formula & space group & system & functional & remark & result & lab value \\
\hline
orthorhombic ordered TiTaSi0.25Ge0.75 & Amm2 & - & rev-vdW-DF2 & - & near-Fermi-level density of states (DOS, window half-width ≈ 0.4 eV) 0.629 states/eV per atom & - \\
monoclinic Cu2TiSe3 & C2/m & - & PBEsol & - & frequency of the lowest Γ-point optical mode (negative values denote imaginary frequencies) 48.14 1/cm & - \\
Sc3AgZn3Si2 & P-62m & - & BEEF-vdW & - & volume per atom 17 A^3/atom & - \\
1T-silicon ditelluride & P-3m1 & - & LDA & - & volume per atom 26 A^3/atom & - \\
tetragonal Ti3NbMoGe3 & P4mm & - & rMS-RPBEl & - & net spin moment 0.2 μB/atom & - \\
tetragonal Mg2PtZn & P4/mmm & - & PET-MAD-S 1.6 (machine-learned potential) & - & incompressibility 90 GPa & - \\
monoclinic Mg2HfS3O & Cm & - & TM & doubtful & electron band mass 0.59 m0 & - \\
orthorhombic RhPdAg4 & Pmmm & - & r2SCAN & - & near-Fermi-level density of states (DOS, window half-width ≈ 0.2 eV) 0.428 states/eV per atom; electron spin polarization in an energy window around E_F -31.66 %; maximum local spin moment 0.800 μ_B & - \\
rhombohedral Zr3ON & R32 & - & PBEsol & - & enthalpy of formation -1.9 eV per atom & - \\
rhombohedral ordered Hg0.2Zn0.8Te & R3m & -1.5% uniaxial strain along [1-100] & vdW-DF-C09 & - & strain energy per atom 1.260 meV/atom; σ_uniaxial (tensile > 0) -0.826 GPa & - \\
tetragonal ordered Mg0.5Zn0.5S0.5Se0.5 & P-4m2 & - & PBEsol & - & enthalpy of formation -1.0 eV per atom & - \\
orthorhombic Ti2TaN3 & Immm & - & PBEsol & - & frequency of the lowest Γ-point optical mode (negative values denote imaginary frequencies) 110.1 1/cm; e-ph coupling constant 1.181; electron MFP at 300 K 2.519 nm & - \\
tetragonal Au3AsTe4 & I-42m & +0.75% biaxial strain in the (001) plane & r2SCAN & - & volume per atom 31 A^3/atom & - \\
hexagonal ScZrN & P-6m2 & -1.5% biaxial strain in the (11-20) plane & r2SCAN & without LO-TO splitting & highest Γ-point phonon frequency 560 1/cm & - \\
rhombohedral CsClF2 & R-3m & - & PBEsol & doubtful & hole eff. mass (directional harmonic avg.) 3.968 m0 & - \\
tetragonal Co2Ni3Ag & P4/mmm & - & PBEsol+DMFT & - & theoretical energy gap 0.0 eV & - \\
hexagonal BaCaBO3F & P-6 & - & LDA & - & G_VRH 35.88 GPa; E_VRH 95.40 GPa; elastic tensor component C11 131.7 GPa; elastic tensor component C12 64.46 GPa; elastic tensor component C13 61.47 GPa & - \\
Hf2Sn2O & P4/mmm & - & HSE06 & - & near-Fermi-level density of states (DOS, window half-width ≈ 0.2 eV) 0.354 states/eV per atom; elastic tensor component C11 107.7 GPa; elastic tensor component C12 108.0 GPa; elastic tensor component C13 76.32 GPa; elastic tensor component C33 334.9 GPa; elastic tensor component C44 25.89 GPa & - \\
tetragonal BaMgRh2N2 & P4/mmm & - & HSE06 & - & volume per atom 18 A^3/atom & - \\
In5N4P & R3m & - & r2SCAN & without LO-TO splitting & highest Γ-point phonon frequency 568 1/cm & - \\
Hg3BiClI2 & Pm & - & LDA & - & enthalpy of formation -0.4 eV per atom & - \\
Li3Nb2VCo3Al3 & Imm2 & - & PET-OMat-S+D3(BJ) (machine-learned potential) & - & enthalpy of formation -0.4 eV per atom & - \\
tetragonal CsBaAs & P4/nmm & - & PBEsol & - & incompressibility 15 GPa & - \\
tetragonal TiTaWAg & P4mm & - & r2SCAN & - & e-ph resistivity at 300 K (I ∥ ab) 40.72 uOhm cm; phonon-limited resistivity along the c axis at 300 K 28.98 uOhm cm; e-ph coupling constant 0.642; electron MFP at 300 K 2.981 nm & - \\
orthorhombic YNi4Sn & Cmmm & - & SCAN+rVV10 & - & enthalpy of formation -0.4 eV per atom & - \\
hexagonal Nb2BAs & P6_3/mmc & - & PBEsol+DMFT & - & largest screened d-shell local moment in the paramagnetic phase 0.000 μ_B; maximum instantaneous local moment of a d shell 1.692 μ_B; quasiparticle mass enhancement factor m*/m_b 1.059 & - \\
trigonal GaAl2P2As & P3m1 & +2.25% biaxial strain in the (0001) plane & r2SCAN & - & volume per atom 22 A^3/atom & - \\
HfSi & Cmcm & - & MACE-MPA-0 (machine-learned potential) & - & frequency of the lowest Γ-point optical mode (negative values denote imaginary frequencies) 102.7 1/cm & - \\
orthorhombic WAlS4 & Cmmm & - & HSE06 & - & volume per atom 19 A^3/atom & - \\
YCu4Ag & F-43m & on the lattice of YPd4Ag & PBEsol & - & resistivity ρ at 300 K 38 uOhm cm & - \\
zinc-blende CdS & F-43m & +1% uniaxial strain along [001] & HSE06 & - & theoretical direct band gap 1.880 eV & unstrained CdS (zincblende, F-43m): band gap = 2.4 eV (300 K, direct) \\
cubic Co3PtN & Pm-3m & -2% biaxial strain in the (001) plane & r2SCAN & - & frequency of the lowest Γ-point optical mode (negative values denote imaginary frequencies) 116.1 1/cm & - \\